Formula & Space group & Functional & Result \\
\hline
monoclinic Cu1 Ga2 La1 Pt4 & C2/m & DFT (PBEsol) & volume 17.0 Å³/atom \\
orthorhombic Cr1 Hf1 N4 V1 Zr1 & Pmm2 & DFT (r2SCAN) & bulk modulus 236 GPa \\
hexagonal Cl3 Pu1 & P6₃/m & HSE12s & largest spin moment on one atom 4.975 μB \\
rhombohedral Sc2 Se1 Te1 & R3̄m & DFT (PBEsol) & elastic constant C13 59.49 GPa; elastic constant C33 124.3 GPa; elastic constant C44 60.52 GPa; Poisson's ratio (Hill average) 0.296; longitudinal speed of sound in a polycrystal 4.796 km/s; transverse speed of sound in a polycrystal 2.579 km/s \\